DFT results

TiBa2Si2O8 (P4bm) / DFT-r2SCAN / crystallographic density D_x: 4.41 g cm⁻³ / formation energy ΔE_cp relative to the most competing phases: -19 meV atom⁻¹ / energy of cohesion: 6.43 eV/atom; vs observed: density 4.43 g/cm³ (fresnoite)
Sc5SbTe4 (I4/m) / r2SCAN+rVV10 / crystallographic density D_x: 5.64 g cm⁻³ / formation energy ΔE_cp relative to the most competing phases: 54 meV atom⁻¹ / energy of cohesion: 4.64 eV/atom / D(E_F): 0.68 per eV per atom